1. orthorhombic ordered FeSe0.75Te0.25 (Pmm2), biaxially strained by -1% in the (001) plane: GGA-PBEsol (remark: doubtful) net magnetic moment 0.81 μB per atom
2. 2H-NbS2, under 4 GPa: GFN1-xTB (tight binding) lowest optical phonon at the zone centre (negative if imaginary) -49.54 cm⁻¹
3. tetragonal PbGa2Te4 (I-4m2), under 3 GPa: GGA-PBE density of states within about 0.2 eV of the Fermi level 0.513 states/eV per atom
4. rhombohedral CoCu3 (R-3m): AM05 net magnetic moment 0.36 μB per atom
5. monoclinic TiSnS4 (P2/m), keeping the ZrSnS4 lattice: PBE+D3(BJ) density of states within about 0.2 eV of the Fermi level 0.179 states/eV per atom
6. tetragonal ZrNbN2 (P4/mmm): MACE-MPA-0 (machine-learned potential) volume 11.6 Å³ per atom
7. tetragonal ordered Cd0.5Zn0.5Te (P-4m2), uniaxial strain ε = +1.6% along [001]: GGA-PBE lowest optical phonon at the zone centre (negative if imaginary) 46.95 cm⁻¹
8. monoclinic La2GaAlS6 (C2/m): MACE-MPA-0 (machine-learned potential) formation energy -1.41 eV per atom